First-principles data

| crystal | space group | case | functional | remark | dislocation binding energy for a Fermi level 0.21 eV above the valence band maximum, positive if attractive [eV] | dislocation binding energy for a Fermi level 0.54 eV above the valence band maximum, positive if attractive [eV] |
|---|---|---|---|---|---|---|
| Si | Fd-3m | interstitial H at the Lomer edge dislocation, Burgers vector 1/2⟨110⟩, line along ⟨110⟩, glide plane (001), core structure: 5/7 ring, one defect per 15.4 Å of line | r²SCAN | this method missed its lab check; the crystal between the cell's cores is strongly sheared | 0.66 | 0.99 |